* PbCO3 (space group Pmmn): TASK (remark: doubtful) average electron effective mass 3.50 mₑ
* Ag3Al5 (space group Cm, monoclinic), ε_biax = +2% in the (001) plane, all other strains zero: r²SCAN electronic DOS in a window of about ±0.2 eV centered on the Fermi energy 0.264 states/eV per atom, energy relative to the unstrained structure 9.039 meV atom⁻¹, half-trace of the in-plane stress tensor (compression negative) 4.184 GPa
* BeMnO2 (space group I-42d), on the lattice of BeCdO2: mBJ total magnetic moment per atom 1.2 μ_B/atom
* VCrB8 (space group Pmn21), at 8 GPa: GGA-PBEsol electronic DOS in a window of about ±0.4 eV centered on the Fermi energy 0.235 states/eV per atom
* carbon diselenide (CSe2) (space group Cmce, orthorhombic), under 3 GPa: r²SCAN+D3(BJ) lattice parameter along the a axis 5.976 Å, b-axis lattice constant 5.412 Å, ρ_calc 4.040 g cm⁻³, average nearest-neighbour interatomic distance 1.690 Å, average distance from the Se site to its first coordination shell 1.690 Å
* GaBPAs (space group Pmm2, orthorhombic): evGW0@r²SCAN computed lowest direct bandgap 1.171 eV
* Y2TaCo2 (space group Immm, orthorhombic): r²SCAN volume 19 Å3/atom
* ZnPb4SeTe4 (space group Imm2): HSE computed E_gap 0.8 eV